DFT results

1. gas-phase oxidative-addition TS for IrCl(CO)₃ + HI → IrHClI(CO)₃, singlet path: ωB97X-D3(BJ) I-H distance (breaking bond) 1.84 Å, I-H Mayer bond order (breaking bond) 0.58, Ir-I distance (forming bond) 2.96 Å, Ir-I Mayer bond order (forming bond) 0.33, Ir-H distance (forming bond) 1.70 Å, Ir-H Mayer bond order (forming bond) 0.41